Computed values

According to r²SCAN, F_O in amorphous In-Ga-Zn-O (In:Ga:Zn = 3:2:1) (charge -1, as a fluoride ion, with two electrons trapped near it, with F bonded to Ga at 2.03 Å, In at 2.27 Å, In at 2.45 Å) (remark: a learned potential made the glass) has a highest harmonic wavenumber of the defect's atoms, with the host held of 318 cm-1 and a Bader charge of that F of -0.81 e.
At the harmonic transition-state theory on rev-vdW-DF2 level, the surface reaction CH3CO_ads → CH3C_ads + O_ads on single-crystal Cu(111) (remark: this method missed its lab check on barriers) shows a log10 of the forward rate constant in s⁻¹ (200 °C) of -5.5, a log10 of the forward rate constant in s⁻¹ (300 °C) of -2.5, a log10 of the forward rate constant in s⁻¹ (400 °C) of -0.4 and a log10 of the backward rate constant in s⁻¹ (300 °C, per site at unit coverages) of 5.7.
According to B2GP-PLYP-D3(BJ)//ωB97X-D3(BJ), gaseous MoI (name: molybdenum monoiodide) (remark: not checked against measurements) has an adiabatic electron affinity of 1.32 eV.
According to RPBE on rescaled PBEsol geometries, a free-standing 0.49 nm thick (110) film of Co (space group Fm-3m) (4 atomic layers, 300 K, current along [1-10]) (remark: not checked against measurements) has a ballistic conductance per width (Fermi level shifted by -0.2 eV) of 8.68 G₀/nm, a ballistic conductance per width (Fermi level shifted by -0.1 eV) of 9.67 G₀/nm, a ballistic conductance per width (Fermi level shifted by +0.1 eV) of 8.91 G₀/nm and a ballistic conductance per width (Fermi level shifted by +0.2 eV) of 9.33 G₀/nm.
At the r²SCAN on r²SCAN+rVV10 geometries level, a surface O atom (bonded to 3 Hf, and to Hf of the adsorbate; 1.1 Å below the adsorbate-free surface's top heavy atom) beside the adsorbed product of the step O-H* + HfCp(NMe2)3 → O-Hf(C5H5)(NMe2)2* + HNMe2 on hydroxylated monoclinic HfO2(-111), with 2.3 terminal OH and 2.3 bridging OH per nm² (coverage 0.76 per nm²) (remark: the product may have lower forms) shows a Bader charge of O (ground state) of -1.36 e and a Bader charge of O (with the core hole, counting its charge) of -0.83 e.
According to HSE06 on r²SCAN geometries, a Ga atom (bonded to 4 O; 3.84 Å from the defect) at an O vacancy (charge 0; the missing O was bonded to 3 Ga; nearest metals Ga at 1.5 Å, Ga at 1.7 Å, Ga at 2.0 Å, Ga at 2.8 Å and Ga at 3.1 Å) in Ga2O3 in the amorphous state (remark: such values missed their lab check; a learned potential made the glass) has a quadrupole coupling C_Q of ⁷¹Ga of 3.2 MHz.
At the RPBE level, H at the coincidence-lattice interface of Ru(0001) on Ti(0001) (A = 1.01 nm² per solute, coincidence lattice of 16:13 surface meshes, azimuthal rotation 13.9°, Ti strained by 2.2% and 2.2%) (remark: the same calculation in r2SCAN missed its lab check; an idealized interface, with no sites tried inside the Ti; the conductor would break within itself first) shows a Rice-Wang change in the work of separation per solute atom (negative if embrittling) (solute on the Ru fracture surface) of 0.06 eV.
At the HSE level, N on O's site in bixbyite In2O3 (space group Ia-3) (charge +3, spin 1, about C1 symmetry, nucleus: In with 5 O at 2.06 to 2.37 Å and 1 N at 2.32 Å, 2.32 Å from the atom with the most spin) (remark: the isotropic part lacks core polarization) shows a principal ¹¹⁵In hyperfine value (smallest in size) of -24.6 MHz, a principal ¹¹⁵In hyperfine value (middle in size) of -40.4 MHz and a principal ¹¹⁵In hyperfine value (largest in size) of -41.9 MHz.